{"formula": "the gas-phase reaction AlMeCl2(NH3) → AlMeCl2 + NH3", "xc": "CCSD(T)//PBE0-D3(BJ)", "bond dissociation enthalpy (BDE) at 298 K [kJ/mol]": 131.9}
{"formula": "amorphous SiO₂ slab bearing 4.1 OH per square nanometer of surface", "case": "band of the Si-O stretch of O bonded to Hf and Si (the higher in wavenumber of 2 such; one mode per cell) at the reacting site after the step O-H* + O-Hf(NEtMe)3* → (O)2Hf(NEtMe)2* + HNEtMe (earlier: Hf(NEtMe)4 binds at O-H and loses NEtMe as HNEtMe), 1.5 nm² cell", "xc": "rev-vdW-DF2", "remark": "not checked against measurements; one small patch, and a learned potential made the glass; the product may have lower forms", "out-of-plane IR intensity per cell [km/mol]": 120}
{"formula": "La₂Si₂O₇ glass", "case": "reaction La-O + HF → La-F + H-O of one molecule with one La-O bond, at one 2.45 Å bond picked as typical, with the attacked La bonded to 7 O, and the leaving O to 1 Si and 2 La at angles of 97° and 145° to the bond", "xc": "PBE0-D3(BJ) on r²SCAN+rVV10 geometries", "remark": "a learned potential made the glass; the molecule falls apart with no barrier", "theoretical Γ-point band gap of the product supercell [eV]": 6.63}
{"formula": "exchange reaction CuCl(g) + SiH₂Cl₂(g) → CuH(g) + SiHCl₃(g)", "xc": "transition-state theory with Eckart tunneling on ωB97M-V//ωB97X-D3(BJ)", "remark": "not checked against measurements", "log10 of the fraction of collisions leading to reaction at 100 °C (high-pressure limit)": -8.5, "log10 of the fraction of collisions leading to reaction at 200 °C (high-pressure limit)": -7.5, "log10 of the fraction of collisions leading to reaction at 300 °C (high-pressure limit)": -6.9, "log10 of the fraction of collisions leading to reaction at 400 °C (high-pressure limit)": -6.4}
{"formula": "O vacancy in a sandwich of monoclinic HfO₂(001) between TiN(111) electrodes", "case": "2.1 Å from the electrode's outer plane at interface 1, at a site bonded to 2 Hf + 1 Ti, 6.3×10¹³ per cm²", "xc": "DFT (r2SCAN)", "remark": "one site in one model; only its sign was checked against measurements", "change in the barrier to electrons at the gate electrode (positive when the effective work function goes up) [eV]": -0.04}
{"formula": "the gas-phase ion-pair formation e⁻ + RuCl2(CO)2 → RuCl2(CO)⁻ + CO⁺ + e⁻", "xc": "r²SCAN-D4//ωB97X-D3(BJ)", "remark": "not checked against measurements", "thermochemical onset at 0 K [eV]": 12.61}
{"formula": "AlN", "case": "(Be_Al + V_Al) complex, net spin 1 μB at charge -1 and 0 μB at charge -2", "xc": "HISS", "remark": "the spin is unsure; may be a broken-symmetry spin state; the pair isn't bound at some charges; this method missed its lab check", "double acceptor level (1-/2-) above Ev [eV]": 2.74, "double acceptor level (1-/2-) below Ec [eV]": 3.88}
{"formula": "Si₃₂P₄O₇₄ model of phosphosilicate glass with one phosphorus atom per eight silicon atoms", "case": "reaction P-O + NH3 → P-NH2 + H-O of one molecule with one P-O bond, at one 1.56 Å bond picked as typical, with the attacked P bonded to 4 O, and the leaving O to 1 P and 1 Si at an angle of 143° to the bond", "xc": "transition-state theory on r²SCAN+rVV10", "remark": "not checked against measurements; the glass is a bond-switching model; other bonds change too; may be several orders of magnitude too high; the highest of 2 saddles; the H passes by way of another atom; a higher saddle may lie on the way; no tunnelling or back reaction", "log₁₀ k_eff (effective rate per bond in s⁻¹, equilibrium with 1 bar gas, 25 °C)": -20.1}
{"formula": "non-bridging O with a dangling bond, bonded to one Si, near the SiO₂/Si(001) interface of model 2", "case": "3.8 Å into the amorphous SiO2 from interface 2", "xc": "DFT (r2SCAN)", "remark": "one site in one model; shallow levels aren't counted; its depth differs with its charge", "charge state of lowest formation energy over the whole Si band gap [e]": -1}
{"formula": "the gas-phase dissociative ionization e⁻ + TaClBr → TaBr + Cl⁺ + 2 e⁻", "xc": "r²SCAN-D4//ωB97X-D3(BJ)", "remark": "not checked against measurements; includes a large, rough spin-orbit shift; a ground state's spin is unsure", "thermochemical onset at 0 K [eV]": 18.50}
{"formula": "gas-phase dissociative electron attachment e⁻ + GeCl2(PMe3) → GeCl(PMe3) + Cl⁻", "xc": "PBE0-D3(BJ)//ωB97X-D3(BJ)", "remark": "not checked against measurements", "thermochemical onset at 0 K [eV]": 0.43}
{"formula": "perovskite BaTiO₃ with 4 Ti replaced by Sn in a supercell of 8 formula units", "case": "one quasi-random cell, stress-free, space group Cc, pseudocubic axes a ≤ b ≤ c", "xc": "PBEsol on r²SCAN+rVV10 geometries", "remark": "this method missed its lab check", "aa component of the electronic dielectric tensor": 5.22, "ε^∞_bb": 5.19, "high-frequency dielectric constant along c": 5.19}
{"formula": "amorphous Ga-Zn oxide (Ga:Zn = 1:1)", "case": "Ga atom (bonded to 4 O; 3.96 Å from the defect) at an O vacancy (charge +2; the missing O was bonded to 2 Ga and 2 Zn; nearest metals Ga at 1.8 Å, Ga at 2.4 Å, Zn at 2.5 Å, Zn at 2.8 Å and Zn at 2.8 Å)", "xc": "DFT (r2SCAN)", "remark": "such values missed their lab check; a learned potential made the glass; includes a lasting rearrangement of the glass", "C_Q (e²qQ/h) of ⁷¹Ga [MHz]": -14.9, "asymmetry parameter η of the electric field gradient tensor": 0.75}
{"formula": "reaction Si(CH3)(OCH(CH2N(CH3)2)(CH3))* → SiOCH(CH2N(CH3)2)(CH3)* + CH3* on Cu(111)", "xc": "rev-vdW-DF2", "TS C···Si distance (bond cleavage) [angstrom]": 2.71, "magnitude of the imaginary vibrational wavenumber at the saddle point, slab kept rigid [cm-1]": 133, "transition-state net Bader charge of the adsorbate [e]": 0.15, "ZPE correction to Ea,fwd [eV]": -0.03}
{"formula": "the gas-phase dissociative electron attachment e⁻ + HN3 → N2 + NH⁻", "case": "parent molecule: hydrazoic acid", "xc": "B2GP-PLYP-D3(BJ)//ωB97X-D3(BJ)", "remark": "not checked against measurements", "thermochemical onset at 0 K [eV]": 0.44}
{"formula": "symmetric [1-10] tilt grain boundary on the (112) plane of C11b MoSi₂ containing Mo in place of Si", "case": "1.22 solute atoms per nm²", "xc": "DFT (PBEsol)", "remark": "not checked against measurements", "lowest segregation energy relative to the same kind of site in bulk MoSi₂ (negative if bound) [eV]": -2.71}